First-principles data

Compound; Space group; Theory; Mean electron mass [electron masses]
La2AgIrO6; R-3; DFT (r2SCAN); 1.70
HfTeS4; C2/m; r2SCAN+rVV10; 0.39
Li3BaP2; C2/m; DFT (r2SCAN); 0.68
Rb2TiO3; Cmcm; DFT (r2SCAN); 2.10
MgGe(SO4)3; R3c; DFT (r2SCAN); 0.46
HgNiPaSe3; P-1; r2SCAN+rVV10; 3.10
CsPuO2(CO3); P63/mmc; DFT (r2SCAN); 9.90
Rb3LuP2; Ibam; r2SCAN+rVV10; 0.40
TiCl2; Pc; r2SCAN+U+rVV10; 3.90
CsBaCrH6; P3m1; DFT (r2SCAN); 1.40
Cr2(CN2)3; R-3c; DFT (r2SCAN); 2.50
Y5O4F7; Aea2; DFT (r2SCAN); 2.30
Na4Ce3NpS8; R-3m; DFT (r2SCAN); 1.20
SrMgAmRuO6; Pc; DFT (r2SCAN); 5.10
K2PbI4; Cmmm; r2SCAN+rVV10; 0.67
CsLuMnS3; Cmcm; r2SCAN+rVV10; 2.40
Tl2PuBr6; P-31m; r2SCAN+rVV10; 32.00
CuCd2V2O8; P-1; DFT (r2SCAN); 10.00
NiV(PO4)2; P21/m; r2SCAN+U; 29.00
K2Pa2Te5; Cmce; r2SCAN+rVV10; 1.60
ordered BaTe0.75Se0.25; Pmmm; r2SCAN+rVV10; 0.40
Li4YPu3S8; R-3m; DFT (r2SCAN); 6.00
ZnRuSbO6; P42nm; DFT (r2SCAN); 2.30
NaAgZnF4; Imma; DFT (r2SCAN); 0.56